PBEsol run on NbSiC₂ in P3m1 (remark: without LO-TO splitting) finished: highest zone-center phonon frequency = 776 cm⁻¹
vdW-DF-C09 run on TaSe4 in P4/mcc finished: density of states within about 0.2 eV of the Fermi level = 0.265 states/eV per atom
MACE-MPA-0 (machine-learned potential) run on YSiGeNbS₈ in I4̄m2, -2% biaxial strain in the (001) plane finished: energy relative to the unstrained cell = 4.790 meV/atom, mean in-plane stress, positive in tension = -1.786 GPa
PBE run on GeSSe, atomically thin sheet finished: mean distance to the nearest neighbour = 2.470 Å, height between the outermost atoms = 3.062 Å, lattice constant a = 3.538 Å, lattice constant b = 6.116 Å, mean distance from the Ge site to its 6 nearest neighbours = 2.507 Å